Computed values

Mg replacing Mo at the coincidence heterointerface of the tetragonal polymorph of MoSi2, (110) face, and the Ti-terminated (111) face of TiN, A = 0.71 nm² per solute, coincidence lattice of 4:9 surface meshes, azimuthal rotation 0.1°, TiN strained by 0.9% and 0.6%; r²SCAN (remark: this method missed its lab check; an idealized interface, with no sites tried inside the TiN; the conductor would break within itself first); Rice-Wang ΔW_sep per solute, solute retained on the cleaved TiN surface (< 0 embrittling) -0.82 eV; areal change in work of separation caused by the solute (negative if embrittling), solute on the TiN fracture surface -0.19 J m-2
beryllium at the Σ5 (210)[001] symmetric tilt grain boundary in bcc molybdenum, solute coverage of one atom per 0.89 nm²; r²SCAN (remark: only its sign was checked against measurements); Rice-Wang change in work of separation per solute atom, solute at its most stable site on either fracture surface (negative if embrittling) 0.00 eV; ΔW_sep per unit area with the solute on its preferred fracture surface, at the most stable site 0.00 J m-2